Ba4HfO6 (space group R-3c, #167), ε_biax = -0.5% in the (0001) plane; GGA-PBE; lattice strain perpendicular to the (0001) planes: 0.233 %
MgZn (space group P6_3/mmc, #194), ε_biax = -2% in the (0001) plane; GGA-PBEsol; lattice strain perpendicular to the (0001) planes: 1.981 %
InGaO3 (space group R3c, #161), ε_biax = -3% in the (0001) plane; GGA-PBEsol; lattice strain perpendicular to the (0001) planes: 2.841 %
FeAl2F9 (space group P-3m1, #164), ε_biax = -2% in the (0001) plane; GGA-PBE; lattice strain perpendicular to the (0001) planes: 2.144 %
Li2TaNbO6 (space group R-3, #148), ε_biax = +1.5% in the (0001) plane; GGA-PBE; lattice strain perpendicular to the (0001) planes: -1.038 %
CdMn3Te4 (space group R3m, #160), ε_biax = +1.6% in the (0001) plane; GGA-PBE; lattice strain perpendicular to the (0001) planes: -1.449 %
WMoSe4 (space group P-6m2), +3.6% biaxial strain in the (0001) plane; PBE+D3(BJ); lattice strain perpendicular to the (0001) planes: -1.348 %
GeSi13 (space group R3m, #160), ε_biax = -1% in the (0001) plane; GGA-PBE; lattice strain perpendicular to the (0001) planes: 0.407 %
6H-SiC (space group P63mc), -1.6% biaxial strain in the (0001) plane; GGA-PBE; lattice strain perpendicular to the (0001) planes: 0.337 %
bismuth telluride (Bi2Te3) (space group R-3m, #166), ε_biax = -1% in the (0001) plane; PBE+D3(BJ); lattice strain perpendicular to the (0001) planes: 1.060 %
Bi5SbTe6 (space group P3m1), +1.5% biaxial strain in the (0001) plane; PBE+D3(BJ); lattice strain perpendicular to the (0001) planes: -1.649 %
InGaAl2P4 (space group P3m1), +1.5% biaxial strain in the (0001) plane; GGA-PBEsol; lattice strain perpendicular to the (0001) planes: -0.719 %
copper(I) iodide (CuI) (space group P3m1, #156), ε_biax = +2% in the (0001) plane; r2SCAN+D3(BJ); lattice strain perpendicular to the (0001) planes: -1.113 %
Sn4S5Se3 (space group R3m), -0.8% biaxial strain in the (0001) plane; DFT-LDA; lattice strain perpendicular to the (0001) planes: 0.357 %
Ni2In3 (space group P-3m1, #164), ε_biax = +1% in the (0001) plane; GGA-PBE; lattice strain perpendicular to the (0001) planes: -0.602 %
Al3P2As (space group P-3m1, #164), ε_biax = +2% in the (0001) plane; r²SCAN; lattice strain perpendicular to the (0001) planes: -1.427 %